NaInSnF6 [No. 149] by GGA-PBEsol -> softest optical mode frequency at q = 0 (negative if unstable) 49.25 cm-1
Ti3VAl2N2 [No. 156] by HSE -> computed E_g 0.0 eV
HfPdP [No. 189] by PET-OMat-S (machine-learned potential) -> formation energy -1.0 eV/atom
Ca2TiO4 [No. 91] by GGA-PBEsol -> m_e* 1.31 m0
Ge3Si2C [No. 156] by r2SCAN+rVV10 -> density of states within about 0.2 eV of the Fermi energy 0.097 states/eV per atom
Ta3Si5C8 [No. 156] by PET-OMat-S (machine-learned potential) -> formation energy 0.0 eV/atom
Sn3Se2Te [P2/m] by r²SCAN -> mean distance d_avg of the 6 nearest atoms from the Sn site 3.072 Å
Ti3Cr2C2N3 [I4mm], at 8 GPa by GGA-PBEsol -> unit-cell parameter a 2.920 Å, lattice parameter c 20.70 Å, density 5.903 g cm⁻³, nearest-neighbor distance averaged over all atoms 2.038 Å, minimum distance from Ti to its nearest neighbors 2.048 Å, longest center-to-vertex distance in the Ti coordination polyhedron 2.135 Å
Zn4ScGaO7 [No. 194] by GGA-PBEsol -> computed E_g 1.4 eV
Pb3CdSSe3 [No. 44], +2% uniaxial strain along [100], other dimensions held by HSE -> computed E_g (direct) 1.604 eV, hole effective mass m_h* harmonically averaged over directions 0.242 m0
CsKZn2P2 [P-3m1] by GGA-PBEsol (remark: without LO-TO splitting) -> ω_max(Γ) 321 cm-1
La2Ag3Pd [No. 25] by SevenNet-0 (machine-learned potential) -> atomic volume 24 Å^3/atom